Calculated properties

With optB88-vdW, we obtain for the (010) surface of V5Ge (space group Cmmm) (6.1 Å film) a density of states within about 0.2 eV of the Fermi level of 1.732 states/eV per atom.

With PBEsol, we obtain for Nb2Pt (space group I4/mcm) a density of states within about 0.2 eV of the Fermi level of 0.968 states/eV per atom, a shear modulus (Hill average) of 90.17 GPa, a Young's modulus (Hill average) of 239.0 GPa, an elastic constant C11 of 333.4 GPa, an elastic constant C12 of 194.0 GPa and an elastic constant C13 of 136.1 GPa.

Calculations on the (10-10) facet of YZr2N3 (space group P-3m1, no. 164) (d_slab = 14.2 Å) with BEEF-vdW yield a density of states within about 0.2 eV of the Fermi level of 0.362 states/eV per atom.

With LDA, we obtain for a (0001) film of Au2In3 (about 13 Å thick, with Sn for the outermost In) a density of states within about 0.2 eV of the Fermi level of 0.507 states/eV per atom.

Calculations on the (100) surface of CaPtZnAl2 (space group I4mm) (10.3 Å film) with HSE06 yield a density of states within about 0.2 eV of the Fermi level of 0.444 states/eV per atom.

Calculations on the (110) facet of ordered Ta0.5Nb0.5W (space group P4/mmm, no. 123) (d_slab = 4.5 Å) with vdW-DF3-opt1 (remark: doubtful) yield a density of states within about 0.2 eV of the Fermi level of 1.444 states/eV per atom.

Calculations on the (010) facet of Pd2Cu3Ga8 (space group Cmmm, no. 65) (d_slab = 6.1 Å) with HSE06 (remark: doubtful) yield a density of states within about 0.2 eV of the Fermi level of 0.402 states/eV per atom.

With optB86b-vdW, we obtain for the (001) surface of BaCaSb (space group P4/nmm) (17.6 Å film) a density of states within about 0.2 eV of the Fermi level of 1.708 states/eV per atom.

Calculations on the (010) surface of CaMg3Zn (space group P21/m) (4.3 Å film) with BEEF-vdW (remark: doubtful) yield a density of states within about 0.2 eV of the Fermi level of 0.749 states/eV per atom.

With LDA, we obtain for Ni3Cu (space group Imm2, no. 44) a density of states within about 0.2 eV of the Fermi level of 1.326 states/eV per atom, a mean Fermi velocity of 2.090 10⁵ m/s, a spin polarisation near the Fermi level of -72.08 % and a largest spin moment on one atom of 0.523 μB.

With WC, we obtain for FePd2Zn (space group P4/mmm, no. 123) a density of states within about 0.2 eV of the Fermi level of 0.495 states/eV per atom, a mean Fermi velocity of 5.026 10⁵ m/s, a spin polarisation near the Fermi level of -52.34 % and a largest spin moment on one atom of 3.075 μB.

With TASK, we obtain for the (10-10) facet of Hf2As (space group P-62m, no. 189) (d_slab = 12.5 Å) a density of states within about 0.2 eV of the Fermi level of 0.514 states/eV per atom.

Calculations on the (110) facet of LaCuIn2 (space group Cmcm, no. 63) (d_slab = 8.3 Å) with HSE06 yield a density of states within about 0.2 eV of the Fermi level of 0.625 states/eV per atom.

With optB88-vdW, we obtain for a thin film exposing the (10-10) face of TiV2 (≈13-Å-thick layer) a density of states within about 0.2 eV of the Fermi level of 1.588 states/eV per atom.

With HSE06, we obtain for the (100) facet of PtCuAl4 (space group C2/m, no. 12) (d_slab = 20.2 Å) a density of states within about 0.2 eV of the Fermi level of 0.313 states/eV per atom.

Calculations on CaAu2GaAl (space group P4/nmm, no. 129) with LDA yield a density of states within about 0.2 eV of the Fermi level of 0.436 states/eV per atom.